DFT results

## La₃CuSiSe₇ (P6₃)
r2SCAN+rVV10 and r2SCAN results
remark: signs depend on the cell's orientation
piezoelectric charge constant (d14): -1.2 pC/N
piezoelectric charge constant (d15): -6.6 pC/N
piezoelectric charge constant (d31): -6.1 pC/N
piezoelectric charge constant (d33): 10.5 pC/N

## CuZrNS (R-3m), at 300 K
r²SCAN results
κ_L: 3.1 W/m-K
lattice thermal conductivity κ_pure of isotopically pure material: 3.2 W/m-K
κ_ph with boundary scattering for 100 nm grains: 2.5 W/m-K
thermal diffusivity of the lattice: 1.3 mm²/s
isochoric heat capacity Cv: 2.46 MJ/(m³ K)
mode-heat-capacity-weighted average anharmonic linewidth as a percentage of frequency: 5.7

## PbUO₄ (Pbcm)
r2SCAN + spin-orbit coupling results
900 K intrinsic carrier concentration: 1.1e+17 cm⁻³

## alpha-La₂WO₆
r²SCAN results
remark: signs depend on the cell's orientation
r13: -1.13 pm/V
r33: -0.70 pm/V
r51: -0.19 pm/V
r23: 0.10 pm/V
r42: 0.08 pm/V

## Mg₂NbMoO₆ (R3), temperature: 600 K
r2SCAN+U results
κ_L: 4.3 W/m-K
lattice thermal conductivity κ_pure of isotopically pure material: 4.3 W/m-K
κ_ph with boundary scattering for 100 nm grains: 3.4 W/m-K
thermal diffusivity of the lattice: 1.2 mm²/s
isochoric heat capacity Cv: 3.46 MJ/(m³ K)
mode-heat-capacity-weighted average anharmonic linewidth as a percentage of frequency: 4.2

## Sr₂Ca₂SbAsO (I4mm)
r2SCAN+rVV10 and r2SCAN results
effective longitudinal optical phonon frequency: 29 meV

## MgGa2TiO6 (R3), holes
HSE06 + spin-orbit coupling results
900 K Seebeck coefficient when doped to 1e+18 carriers per cubic centimeter: 884 uV/K
900 K Seebeck coefficient when doped to 1e+19 carriers per cubic centimeter: 686 uV/K
900 K Seebeck coefficient when doped to 1e+20 carriers per cubic centimeter: 488 uV/K
900 K Seebeck coefficient when doped to 1e+21 carriers per cubic centimeter: 291 uV/K

## Sr₂Zr₃O₈ (C2/m), p-type carriers
r2SCAN + spin-orbit coupling results
900 K Seebeck coefficient when doped to 1e+18 carriers per cubic centimeter: 842 uV/K
900 K Seebeck coefficient when doped to 1e+19 carriers per cubic centimeter: 644 uV/K
900 K Seebeck coefficient when doped to 1e+20 carriers per cubic centimeter: 446 uV/K
900 K Seebeck coefficient when doped to 1e+21 carriers per cubic centimeter: 252 uV/K

## BaAl₄O₇ (Pmn2₁)
r²SCAN results
most intense Raman peak: 609 cm⁻¹
percentage of the total Raman spectral area in the strongest line: 14
Raman efficiency of the strongest peak: 14 ×10⁻⁹ per cm per sr
Raman scattering efficiency dS/dΩ summed over all modes: 94 ×10⁻⁹ per cm per sr
directionally averaged high-frequency permittivity: 2.79

## MgNb₄O₁₀ (P1), p-type carriers
HSE06 + spin-orbit coupling results
600 K Seebeck coefficient when doped to 1e+18 carriers per cubic centimeter: 760 uV/K
600 K Seebeck coefficient when doped to 1e+19 carriers per cubic centimeter: 561 uV/K
600 K Seebeck coefficient when doped to 1e+20 carriers per cubic centimeter: 363 uV/K
600 K Seebeck coefficient when doped to 1e+21 carriers per cubic centimeter: 167 uV/K

## Ti(IO₃)₄ (P-1)
r²SCAN results
volume: 15.3 Å^3/atom

## CsVP₂S₇ (C2), temperature: 300 K
r²SCAN results
lattice thermal conductivity along the a axis: 1.1 W/m-K
lattice thermal conductivity along [010]: 0.66 W/m-K
κ_lat (c axis): 0.23 W/m-K